r2SCAN run on interstitial O at the (9 -5 -4 -3)/(-3 8 -5 -7) asymmetric grain boundary (77°) of hcp Ru, number 2 of 116 candidate sites, most stable first, ranked by a machine-learned force field, solute areal density 1.09 nm⁻² (remark: not checked against measurements) finished: solute energy relative to that at its most favourable site in bulk Ru (negative values indicate a segregation tendency) = -2.33 eV